Calculated properties

[PBEsol] Ag-Cu-Co-Sn compound Ag₂Cu₃CoSn₂ in Pm, #6: enthalpy of formation = 0.08 eV/atom
[r2SCAN] Mg4PtPd2Ag in R-3m: computed VBM–CBM gap = 0.00 eV